| crystal | method | ΔV (doped − undoped) [Å³] | residual energy following removal of the dopant impurity [eV] | residual volume change after dopant removal (absolute value) [Å³] |
|---|---|---|---|---|
| Ga for Si in plane 5 (site 1, with 1 Ge and 3 Si as neighbours) at a contact of amorphous Ti0.33(Si,Ge)0.67 on Si0.5Ge0.5, sample 4 | r2SCAN | 1.93 | 0.00033 | 0.19 |
| substitutional P on Si site 1 (4 Si neighbors) in layer 3 of the a-Ti0.50(Si,Ge)0.50/Si0.5Ge0.5 contact (sample 23) | r2SCAN | -1.72 | 0.00030 | 0.038 |
| P for Si in plane 4 (site 4, with 4 Si as neighbours) at a contact of amorphous Ti0.50Si0.50 on Si, sample 14 | r2SCAN | 0.473 | -0.00016 | 0.11 |
| Al_Si defect coordinated to 1 Ge and 3 Si at site 1 in plane 4 of Si0.5Ge0.5/a-Ti0.50(Si,Ge)0.50 junction sample 3 | r2SCAN | -1.07 | 0.0022 | 0.75 |
| a-Ti0.33Si0.67/Si (contact sample 2, dopant: Al_Si, plane 3, site 4, NN: 4 Si) | r2SCAN | -1.05 | 0.00014 | 0.43 |
| Sb in a void of the film (site 3, with 4 Ti, 3 Ge and 3 Si as neighbours) at a contact of amorphous Ti0.50(Si,Ge)0.50 on Si0.5Ge0.5, sample 17 | r2SCAN | 5.04 | 0.00039 | 0.19 |
| Ga for Si in plane 2 (site 3, with 4 Si as neighbours) at a contact of amorphous Ni0.50Si0.50 on Si, sample 4 | r2SCAN | -0.276 | 0.0021 | 0.18 |
| B substituting for Ge in plane 4 (site 3, 2 Ge and 2 Si neighbors) at the a-Ti0.50(Si,Ge)0.50/Si0.5Ge0.5 interface, sample 1 | r2SCAN | -12.2 | 0.00046 | 0.026 |
| Sb_Si defect at film site 9 of Si/a-Ti0.50Si0.50 interface sample 1 (coordination environment: 6 Ti, 3 Si) | r2SCAN | 8.47 | 0.00032 | 0.011 |
| As_Si defect coordinated to 3 Ge and 1 Si at site 1 in plane 3 of Si0.5Ge0.5/a-Ti0.50(Si,Ge)0.50 junction sample 7 | r2SCAN | 2.95 | 0.00011 | 0.11 |
| Si/amorphous Ti0.33Si0.67 interface (sample 4) with Ga in place of Si at site 3 of layer 1 (neighboring atoms: 1 Ti and 3 Si) | r2SCAN | 3.87 | 0.00095 | 0.22 |
| In for Ge in the film (site 1, with 5 Ti and 1 Ge as neighbours) at a contact of amorphous Ti0.50(Si,Ge)0.50 on Si0.5Ge0.5, sample 13 | r2SCAN | 2.16 | 0.00088 | 0.013 |
| a-Ti0.50Si0.50/Si (contact sample 26, dopant: B_Si, plane 2, site 1, NN: 4 Si) | r2SCAN | -12.5 | 0.0017 | 0.17 |
| Si/amorphous Ti0.33Si0.67 interface (sample 2) with As in place of Si at site 4 of layer 2 (neighboring atoms: 1 Ti and 4 Si) | r2SCAN | -0.694 | 0.0018 | 0.77 |
| Si/amorphous Ti0.50Si0.50 interface (sample 10) with Sn in place of Si at site 2 of layer 1 (neighboring atoms: 2 Ti and 2 Si) | r2SCAN | 5.99 | 0.00053 | 0.13 |
| Sn-on-Ge substitutional defect in the amorphous Ni0.50(Si,Ge)0.50 overlayer on Si0.5Ge0.5 (contact sample 2, site 1, neighbouring atoms: 4 Ni and 2 Si) | r2SCAN | 6.36 | -0.0027 | 0.036 |
| C_Si defect at film site 2 of Si/a-Ti0.50Si0.50 interface sample 3 (coordination environment: 4 Ti, 4 Si) | r2SCAN | -0.189 | 0.00048 | 0.0074 |
| wide sample 3 of the Si0.5Ge0.5/amorphous Ti0.50(Si,Ge)0.50 interface with Se in place of Si at site 2 of layer 3 (surrounded by 3 Ge and 1 Si) | r2SCAN | 4.96 | 0.0016 | 0.086 |